- SnHgS2 [P-1, #2], (100) slab, slab thickness = 7.5 Å: HISS electronic DOS in a window of about ±0.2 eV centered on the Fermi energy 0.217 states/eV per atom
- In2Si2O7 [Fd-3m], Se substituting for In, 1 in 8: DFT (PBEsol) (remark: doubtful: the cell isn't fully relaxed) M_tot per cell 1 μ_B, max. atomic spin moment m_s 0.293 μ_B
- CrPd3Cu3 [P63/m, #176], (0001) slab, slab thickness = 6.6 Å: DFT (PBEsol) (remark: not the ground state) electronic DOS in a window of about ±0.2 eV centered on the Fermi energy 0.834 states/eV per atom, spin polarisation in the vicinity of the Fermi level 54.28 %, max. atomic spin moment m_s 3.293 μ_B
- K2ScTlCl6 [R3], Ba substituting for K (site 1 of 2), 1 in 8: AM05 M_tot per cell 1 μ_B, max. atomic spin moment m_s 0.230 μ_B
- MnCoO4 [C2/m, #12], Cr_Mn center, substituted fraction x = 1/6: r2SCAN+D3(BJ) lattice parameter along the a axis 10.13 Å, b 2.833 Å, cell length c 4.873 Å, average distance from the dopant site to its 6 nearest neighbors 1.905 Å, ΔV/V (per-atom volumes) -0.146 %
- TiMo2 [P-3m1, #164], (0001) slab, slab thickness = 8.3 Å: DFT (PBEsol) calculated bandgap energy 0.00 eV
- RhPt8Pd2 [C2/m], (100) surface, 6.8 Å film: HSE12s electronic DOS in a window of about ±0.2 eV centered on the Fermi energy 0.684 states/eV per atom
- GaAlN2 [P3m1], Si substituting for N (site 7 of 8), 4.17% Si: HSE06 hybrid DFT (remark: doubtful) M_tot per cell 1 μ_B
- Ba2PtCuZn6 [R-3m, #166]: HSE06 hybrid DFT electronic DOS in a window of about ±0.2 eV centered on the Fermi energy 0.452 states/eV per atom
- Au5Ag2Zn5 [C2/m, #12], Zn_Au^× center (next to 2 Ag, 3 Au and 7 Zn), 36 atoms/cell: r2SCAN meta-GGA mean outward displacement of first-shell atoms from the defect site -0.037 Å, maximum host-atom displacement Δr_max 0.317 Å
- Nb3Pd [Pm-3n, #223], H_i^× center, Nb-rich environment, 32 atoms per supercell: DFT (PBEsol) E_form -0.21 eV
- Rb2PdO2 [Immm, #71]: HSE06 hybrid DFT average volume per atom 18.0 Å^3/atom